Calculations on Si on Ga's site at the threading mixed (a+c) dislocation in GaN (P63mc) (Burgers vector 1/3⟨11-23⟩, line along [0001], glide plane (1-100), lowest core structure found, one defect per 10.4 Å of line) with r²SCAN yield a nearest-neighbor distance of Si in bulk, q = +1 of 1.78 angstrom and a Löwdin charge of Si in the bulk, charge state +1 of 1.46 e.

With GGA-PBEsol, we obtain for Nb-site Si impurity at the screw dislocation (b = 1/2⟨111⟩) in Nb (columbium) (#229) (1/2⟨111⟩ dislocation, line along ⟨111⟩, one defect every 8.5 Å along the dislocation) a d_NN(Si) in the bulk of 2.8 angstrom and a Lowdin charge of Si, bulk of -0.37 e.

Calculations on Si_As at the Ga core of the 30° Shockley partial dislocation in GaAs (gallium monoarsenide) (#216) (Burgers vector 1/6⟨112⟩, line along ⟨110⟩, glide plane (111), core structure: glide set, with its core atoms paired along the line, one defect per 16.0 Å of line) with r²SCAN yield a shortest bond length of Si at the dislocation core in the +1 charge state of 2.33 angstrom, a Löwdin atomic charge of Si at the dislocation core (defect charge state +1) of -0.08 e, a core-centre distance of the minimum-energy site, charge +1 of 2.1 angstrom and a ΔV/V (Voronoi) of its most favorable site in the clean core (q = +1) of 0.6 %.

Calculations on Si_C antisite at the Si core of the Lomer edge dislocation in SiC (carborundum) (#216) (Burgers vector 1/2⟨110⟩, line along ⟨110⟩, glide plane (001), core structure: 5/7 ring, one defect per 12.3 Å of line) with r²SCAN (remark: the crystal between the cell's cores is strongly sheared) yield a shortest bond length of Si at the dislocation core in the 0 charge state of 2.25 angstrom, a Löwdin atomic charge of Si at the dislocation core (defect charge state 0) of -0.20 e, a core-centre distance of the minimum-energy site, charge 0 of 1.0 angstrom and a ΔV/V (Voronoi) of its most favorable site in the clean core (q = 0) of 32.7 %.